DFT results

With r2SCAN, we obtain for Na$_{2}$SrCuF$_{7}$ (space group Cmmm, #65) an enthalpy of formation of -2.89 eV atom⁻¹. Calculations on Na2TiTeO6 (space group R3) with PBE yield an enthalpy of formation of -1.93 eV atom⁻¹. Calculations on KLaSn (space group Pnma, #62) with r2SCAN yield an enthalpy of formation of -0.52 eV atom⁻¹. With r2SCAN+U, we obtain for CrCO$_{3}$ (space group C2/m, #12) an enthalpy of formation of -1.60 eV atom⁻¹. With r2SCAN+rVV10, we obtain for triclinic CsHSO4 (space group P-1) an enthalpy of formation of -1.71 eV atom⁻¹. Experimentally, CsHSO4 (P21/c) has a formation enthalpy of -1158.1 kJ/mol (298 K). Calculations on LiYbSb (space group F-43m) with r2SCAN yield an enthalpy of formation of -0.87 eV atom⁻¹. Calculations on GdRhPtSi (space group Cmcm, #63) with r2SCAN yield an enthalpy of formation of -1.27 eV atom⁻¹. With PBE, we obtain for B8O9S3 (space group P1) an enthalpy of formation of -1.89 eV atom⁻¹. With PBE, we obtain for Ta$_{3}$Si (space group I$\bar{4}$, #82) (treated as non-magnetic) an enthalpy of formation of -0.42 eV atom⁻¹. As measured, Ta3Si (P42/n) has a formation enthalpy of -36.9 kcal/mol (298 K). Calculations on Na$_{5}$CoO$_{4}$ (space group Pmmn, #59) with PBE yield an enthalpy of formation of -1.23 eV atom⁻¹. With HSEsol, we obtain for stannite-type Cu$_{2}$ZnGeSe$_{4}$ an enthalpy of formation of -0.49 eV atom⁻¹. With r2SCAN, we obtain for ThGaSi (space group I4$_{1}$md, #109) (treated as non-magnetic) an enthalpy of formation of -0.65 eV atom⁻¹.